formula & symmetry & theory & remark & area-weighted mean surface energy from the Wulff construction [J/m²] & flatness of the minimum-surface-energy crystal shape & elongation of the Wulff polyhedron & Wulff shape sphericity Ψ & E$_{form}$ (5 nm NP) [eV atom⁻¹] \\
\hline
NaBaZnAlSe4 & P4/nbm & r²SCAN+rVV10 & with most of the surface rearranged & 0.49 & 1 & 1.24 & 0.96 & -1.284 \\